Simulation summary

[DFT-r2SCAN] beta-trisilicon tetranitride (#176), Sb-for-Si substitution, charge -1 (remark: such values missed their lab check): initial-state N 1s binding-energy shift from the perfect crystal (one atom 5.0 Å from the defect's centre) = -0.71 eV, initial-state N 1s binding-energy shift from the perfect crystal (one atom 5.3 Å from the defect's centre) = -0.84 eV
[DFT-r2SCAN] wurtzite gallium(III) nitride, complex formed by a F-for-N substitution and a B-for-Ga substitution, charge +2 (remark: such values missed their lab check): initial-state N 1s binding-energy shift from the perfect crystal (mean over 3 atoms 2.1 Å from the defect's centre) = 1.18 eV, initial-state N 1s binding-energy shift from the perfect crystal (one atom 3.3 Å from the defect's centre) = 0.95 eV, initial-state N 1s binding-energy shift from the perfect crystal (mean over 2 atoms 3.9 Å from the defect's centre) = 0.82 eV, initial-state N 1s binding-energy shift from the perfect crystal (mean over 2 atoms 4.2 Å from the defect's centre) = 0.80 eV